DFT results

| formula | space group | system | method | result |
|---|---|---|---|---|
| CsKCl2F2 | I4mm | neutral Cl vacancy (5-fold site), 30-atom cell | r2SCAN | mean radial shift ⟨Δr⟩ of the defect's first neighbours (negative if inward) 0.078 Å; largest displacement magnitude among host-lattice atoms 0.141 Å |
| In2GaN3 | No. 157 | point defect V_Ga^{0}, 36 atoms/cell | r2SCAN | mean radial shift ⟨Δr⟩ of the defect's first neighbours (negative if inward) 0.280 Å; largest displacement magnitude among host-lattice atoms 0.361 Å |
| Sn4SeTe3 | No. 13 | point defect Sn_Se^{0}, 32 atoms/cell | r2SCAN | mean radial shift ⟨Δr⟩ of the defect's first neighbours (negative if inward) -0.041 Å |
| mercury pyroantimonate | No. 227 | point defect V_O^{0} (2-fold site), 44 atoms/cell | HSE06 | mean radial shift ⟨Δr⟩ of the defect's first neighbours (negative if inward) -0.016 Å; largest displacement magnitude among host-lattice atoms 0.247 Å |